{"formula": "orthorhombic Al₄CoCuTi₄", "sg": "#38", "xc": "DFT-LDA", "volume [Å^3/atom]": 14}
{"formula": "tetragonal AgAs₂Ga₃Se₂", "sg": "#115", "case": "+2.4% biaxial strain in the (110) plane", "xc": "SCAN", "volume [Å^3/atom]": 24}